Computed values

intermetallic VNi<sub>2</sub>Zn (P4/mmm) by r2SCAN+rVV10 => calculated E<sub>g</sub> 0.00 eV
ZnAl<sub>2</sub>O<sub>4</sub> spinel, Se substituting for Zn, 1 in 4 by HSE06 hybrid DFT => energy of substitution 6.26 eV
La1 O6 Sb1 Sn1(11-20) surface (P312), 5.3 Å film by DFT (PBEsol) => calculated minimum direct band gap 2.298 eV
intermetallic TiRu<sub>3</sub>Al<sub>2</sub>(11-20) surface (P-3m1), 8.5 Å film by MS0 => density of states N(E) averaged over approximately E<sub>F</sub> ± 0.2 eV 0.624 states/eV per atom
B2 RuAl (Pm-3m), Au substituting for Al, 1 in 16 by TM => energy of substitution 2.69 eV
intermetallic PtNi<sub>4</sub>Cu<sub>4</sub>(100) surface (I4/mmm), 7.6 Å film by DFT-LDA (remark: doubtful: it includes the strain energy of another functional's geometry) => surface energy 2.97 J/m²
ZrTa3Ga2 (Fmm2), (110) surface, 8.9 Å film by BEEF-vdW => density of states N(E) averaged over approximately E<sub>F</sub> ± 0.2 eV 0.820 states/eV per atom
silver fluoride (Ag<sub>2</sub>F<sub>5</sub>) (P-1) by DFT (PBEsol) => density of states N(E) averaged over approximately E<sub>F</sub> ± 0.4 eV 0.251 states/eV per atom
hafnium titanium oxide (HfTi<sub>2</sub>O), (100) thin film, about 9 Å thick (on the ordered crystal's own axes), with Ge for the outermost Ti by DFT (PBEsol) => density of states N(E) averaged over approximately E<sub>F</sub> ± 0.2 eV 0.647 states/eV per atom
CaMgYZn (P4mm) by DFT-LDA (remark: doubtful: it includes the strain energy of another functional's geometry) => ΔH<sub>f</sub> -0.18 eV per atom
LaScNi10 (Pmmm) by r2SCAN meta-GGA => density of states N(E) averaged over approximately E<sub>F</sub> ± 0.4 eV 0.893 states/eV per atom, spin polarization near the Fermi level -50.53 %, largest local magnetic moment (spin contribution) 0.528 μ_B
intermetallic NbRu<sub>5</sub>NiAl<sub>5</sub> (I-4m2), neutral missing Al atom (site 3 of 3), 24-atom cell by HISS => density of states N(E) averaged over approximately E<sub>F</sub> ± 0.4 eV 0.352 states/eV per atom
strontium bismuth selenide (Sr<sub>3</sub>Bi<sub>2</sub>Se<sub>6</sub>) (R-3m), Ge substituting for Bi, 1 in 6 by HSE06+D3(BJ) (remark: doubtful) => calculated largest eigenvalue gap in the neighborhood of the Fermi level 0.701 eV
Ba1 Ni1 O6 Sr1 U1 (F-43m) by TM => magnetic moment 0.20 μB/atom
potassium sodium phosphide (KNa<sub>2</sub>P) (Pmmn), (100) slab, 9.8 Å film by r2SCAN meta-GGA => calculated minimum direct band gap 0.716 eV
rubidium osmium oxide (Rb<sub>2</sub>OsO<sub>4</sub>) (I-42m), (101) slab, 15.2 Å film by HSE06 hybrid DFT => calculated E<sub>g</sub> 2.37 eV